DFT results

Formula; Case; Theory; Remark; Energy of reaction for passivation, atoms referenced to Cl₂ molecules, Fermi energy at midgap of a-In₂O₃ (negative = exothermic) [eV]; Passivation reaction energy at the midgap Fermi level of amorphous In₂O₃, HCl consumed and 1/2 H₂ formed (negative if exothermic) [eV]
an O vacancy with added Cl near the interface of amorphous HfO2 on amorphous In2O3; 2.0 Å into the amorphous HfO2 from interface 1; HSE; "one site in one model; a lower structure may be missing; includes a wider rearrangement of the stack; not checked against measurements"; -0.12; 0.86